PbPtF6 [R-3, No. 148] / optB86b-vdW / density 8.08 g/cm³ / energy above competing phases -132 meV/atom; vs experiment: PbPtF6 (BaGeF6 type, R-3m): density = 7.98 g/cm³ (powder)
Na3BaYO4 [Cm, No. 8], element: Na, temperature: 600, vacancies: 2 / PET-MAD corrected by r²SCAN, by classical dynamics / log ionic conductivity of Na (or its upper limit) at 600 K with 2% of its sites empty -1.52 log₁₀ of S/cm / activation energy of Na's diffusion with 2% of its sites empty, in dynamics under a potential corrected by DFT 0.22 eV